First-principles data

Within r2SCAN+rVV10, β-PbO (Pbcm) is found to have a magnetic moment of 0.0 Bohr magnetons per atom.

monoclinic CaGa<sub>3</sub>NdO<sub>7</sub> (P2<sub>1</sub>, #4) was studied in HSE06, where its average volume per atom equals 14 Å3/atom.

Within r2SCAN+rVV10, orthorhombic GaLa<sub>4</sub>N<sub>5</sub> (Cmc2<sub>1</sub>, #36) is found to have a D<sub>calc</sub> of 6.68 g cm⁻³, a signed distance to the hull of all other phases (positive above) of 78 meV/atom and a cohesive energy E<sub>c</sub> of 5.75 eV/atom.

Within r2SCAN, monoclinic silicon disulfide (C2/c, #15) is found to have a magnetic moment of 0.0 Bohr magnetons per atom.

rhombohedral InO<sub>2</sub>Rb (R-3m, #166) was studied in the study of doping limits (r2SCAN, against HSE06's band edges), where its E<sub>pin</sub>(p-type) − E<sub>VBM</sub> equals 0.76 eV and its n-type doping limit below the CBM equals 0.20 eV.

Within LDA, copper dissolved at low concentration in tetragonal Hf<sub>2</sub>InOs<sub>4</sub>Ta (P4/mmm, #123) is found to have a solution energy of Cu of 0.83 eV, a ΔH<sub>sol</sub>(Cu) at saturation of 0.97 eV, a change in supercell volume due to one Cu atom of -0.8 Å3 and a ΔH<sub>sol</sub>(saturation) − ΔH<sub>sol</sub>(elemental reference) of 0.14 eV.

Within r2SCAN+rVV10, tetragonal As<sub>2</sub>Cs<sub>2</sub>HfNi (P-4m2, #115) is found to have an average volume per atom of 36 Å3/atom.

cubic Co<sub>4</sub>GdNi<sub>3</sub>O<sub>12</sub> (Im-3, #204) was studied in r2SCAN, where its ΔE<sub>f</sub> equals -1.5 eV/atom.